crystal; symmetry; case; method; result
AsCd₂I; I4̄2d, No. 122; temperature: 300; r2SCAN+rVV10; "lattice thermal conductivity along the most conductive direction at 300 K (BTE, r2SCAN) 0.72 W/mK; isotopically pure average lattice thermal conductivity at 300 K (r2SCAN, BTE) 0.69 W/mK; Γ_4ph/Γ_total of heat-carrying phonons at 300 K (r2SCAN, BTE) 40.7 %; mean free path above which phonons carry half of the heat at 300 K (Boltzmann transport, r²SCAN) 17.7 nm; BTE-calculated LTC along the a axis at 300 K using r2SCAN 0.67 W/mK; phonon thermal conductivity along b at 300 K from r²SCAN Boltzmann transport calculations 0.67 W/mK"
MgPdSn; F4̄3m, No. 216; -; r2SCAN, for the best-conducting or the mean polarisation; lowest plasmon energy (best-conducting or mean polarization) 2.72 eV
H₂S₂Sc₃; R3̄m, No. 166; spin-orbit: if heavy; r²SCAN; line resistivity at 8 nm linewidth and 300 K (square cross-section, r2SCAN with any spin-orbit coupling correction) 40.3 μΩ cm
LaPt₂Sr₇; Cmmm, No. 65; -; r²SCAN; "hyperbolic bandwidth 0.00 eV; CIELAB chroma 18; L* colour parameter 84; CIELAB a* -3; CIELAB yellow-blue coordinate b* 17; lowest plasma energy E_p over electric-field directions 2.29 eV"